DFT results

CoCp2 adsorbed on bare Ta(110), intact molecule, surface coverage 0.81 nm^-2 by r²SCAN+rVV10 (remark: partly dissociated, with a bond stretched by over 18%; at best metastable, as a reacted form is lower in r2SCAN+rVV10) → E_def(surface) 0.54 eV, energy cost of distorting the adsorbate from its free geometry to its adsorbed geometry 9.97 eV, interaction term of the adsorption energy, with adsorbate and surface in their deformed geometries -16.20 eV, ΔEc,nl on adsorption (nonlocal dispersion term) -1.12 eV
2×1-reconstructed Si0.5Ge0.5(100) surface, one Cl per dimer atom, etch step (*Ge)(*GeCl)(*Si)SiCl + H(g) → Si-H-Ge, with the radical bridging the two atoms whose bond has parted (H• breaking the Si-Ge back bond, from the Si side), 1.22 nm^2 surface supercell by rev-vdW-DF2//r²SCAN+rVV10 (remark: not checked against measurements; one random arrangement of the alloy) → reactant adsorption energy before reaction (negative means binding) -0.07 eV
PtI_ads on platinum (111) by optB88-vdW//rev-vdW-DF2 (remark: the same calculation in rev-vdW-DF2 missed its lab check) → reaction energy of formation from solid platinum, gaseous HI and gaseous H2 -0.87 eV
amorphous oxide with a metal composition of In:Ga:Zn = 4:1:1, O atom (neighbours Ga at 1.90 Å (which has 5 O), Zn at 2.05 Å (4 O), Zn at 2.06 Å (4 O), In at 2.16 Å (7 O)), defect-free quenched configuration #6, spectral broadening 1 eV, measured ZnO peak used as the energy calibration standard by r²SCAN with half a core hole (remark: not checked against measurements; a learned potential made the glass) → O K-edge absorption cross section at the 1st of 5 peaks 1.00 Mb, maximum cross-section σ_max of O K-edge absorption peak 2 of 5 0.95 Mb, O K-edge XANES intensity at the top of peak 3 of 5 (as a cross section) 0.91 Mb, σ_abs at the 4th of 5 O K-edge maxima 0.76 Mb, σ_abs at the 5th of 5 O K-edge maxima 0.51 Mb
a free-standing (111) film of 5 cation layers cut from cubic (fluorite, Fm-3m) CeO2, with 5 HF taken up on each face per 51 Å² cell by r²SCAN+rVV10 (remark: not checked against measurements) → ⟨q_Bader⟩ of cations in cation layer 1 (surface layer = 1, average of both faces) 2.45 e, ⟨q_Bader⟩ of cations in cation layer 2 (surface layer = 1, average of both faces) 2.39 e, ⟨q_Bader⟩ of cations in cation layer 3 (surface layer = 1, average of both faces) 2.39 e
P substituting for Ru at the Σ5 (210)[001] symmetric tilt grain boundary in CsCl-type RuAl, 2.51 solute atoms per nm² by r2SCAN (remark: the solute changed the boundary's structure) → d_min(P-Ru) 2.30 angstrom, d_min(P-Al) 2.73 angstrom, Δδn (normal expansion, relative to clean GB) -0.03 angstrom
5-layer MoS2 stacked AbA BcB CbC AcA CaC from bottom to top, stacking notation starts at the bottom, capitals mark anions by rev-vdW-DF2 (remark: not checked against measurements; this method probably binds layers somewhat too strongly) → interlayer E_bind (per interface) 22.72 meV/Å^2
Mo→Ni substitution (Mo in place of Ni) at the Σ3 (112)[1-10] symmetric tilt GB in CsCl-structure NiAl, Γ = 1/0.80 atoms/nm² by r2SCAN (remark: not checked against measurements) → impurity segregation energy at the most favourable site with respect to a substitutional lattice site in bulk NiAl (negative = exothermic) -0.32 eV
bilayer of GaSe-type GaInTe2 (Te-In-Ga-Te from the bottom) on GaSe-type GaInTe2 (Te-Ga-In-Te from the bottom) in AbbA BccB stacking, stacking notation starts at the bottom, capitals mark anions by HSE06 on r²SCAN+rVV10 geometries (remark: not checked against measurements) → change in average atomic-site electrostatic potential from the bottom layer to the top layer -26.8 mV
amorphous In-Ga-O with In:Ga = 1:5, Ga atom (bonded to 5 O; 2.39 Å from the defect) at interstitial H (charge +1; as a hydroxyl; nearest metals Ga at 2.4 Å, Ga at 2.5 Å, Ga at 2.9 Å, In at 3.0 Å and Ga at 3.1 Å) by r2SCAN (remark: such values missed their lab check; a learned potential made the glass; includes a lasting rearrangement of the glass) → ⁷¹Ga quadrupolar coupling constant C_Q -21.0 MHz, η (EFG) 0.76
β-Si3N4 (0001) covered by 6.0 F and 6.0 NH per square nanometre, Cl atom (bonded to Hf; one of 4 alike) of intact adsorbed HfCl4, adsorbate coverage of 0.67 per nm² by HSE06 ΔSCF on r²SCAN+rVV10 geometries (remark: not checked against measurements) → EB(Cl 2p3/2) − EB(Cl 2p3/2, Cl bonded to Hf in HfCl4 gas) -1.44 eV
amorphous Ga-Zn-O with Ga:Zn = 2:1, Ga atom (neighbours O at 1.84, 1.87 and 1.87 Å; H at 1.56 Å; nearest metal Zn at 3.08 Å; 1.56 Å from the defect) at an O vacancy holding one H (charge +1; as H on metal; the missing O was bonded to 2 Ga and 1 Zn; nearest metals Ga at 1.8 Å, Zn at 2.1 Å, Ga at 2.7 Å, Ga at 3.6 Å and Ga at 3.6 Å) by LAK on r²SCAN geometries (remark: such values missed their lab check; a learned potential made the glass) → ⁷¹Ga quadrupolar coupling constant C_Q -19.3 MHz, η (EFG) 0.26
Fe_2 cluster supported on a MoTe2 monolayer, lowest-energy geometry found, no chemical reaction with the support by PBEsol (remark: the same calculation in r2SCAN+rVV10 missed its lab check; an atom lies within the surface; rests on an intact structure that is metastable against reacting with the surface) → per-atom energy with the bulk metal as zero 2.42 eV, average binding energy per atom of the supported cluster, free-atom reference (positive = bound) 3.24 eV
a 5-atom W cluster on bare hexagonal La2O3(0001), lowest flat-lying form by r²SCAN+rVV10 (remark: the flat form isn't level) → minimum W-W interatomic distance in the cluster 2.33 angstrom, shortest distance to a surface O atom 1.98 angstrom, cluster net charge from Bader analysis 0.72 e, Hirshfeld net spin population N↑ − N↓ of the cluster 0.1 Bohr magnetons, metal–support adhesion energy of the whole cluster, with the free cluster held in its adsorbed shape (positive if bound) 9.34 eV
ZrB2 (P6/mmm), (10-11) surface, AlB2-type structure, 17.4 Å slab, relaxed in the 1×1 cell, cut between atomic planes 1.45 Å apart, with B outermost on both sides by r2SCAN → work function φ 4.09 eV [experiment: ZrB2 (P6/mmm): work function = 3.69 eV (extrapolated to 0 K from linear high-temperature dependence)]
h-BN (P63/mmc), B on N's site next to B on N's site, at the measured lattice, charge -1, spin 1/2, about Cs symmetry, nucleus: N with 3 B at 1.46 to 1.51 Å, 2.74 Å from the atom with the most spin, mean of 2 alike by HSE06 → nitrogen-14 hyperfine interaction tensor eigenvalue closest to zero 0.00 MHz, intermediate-magnitude principal value of the ¹⁴N hyperfine tensor 0.07 MHz, ¹⁴N HFC tensor principal value of greatest magnitude 1.72 MHz, part of the ¹⁴N hyperfine constant a_iso due to core-electron spin polarization -0.32 MHz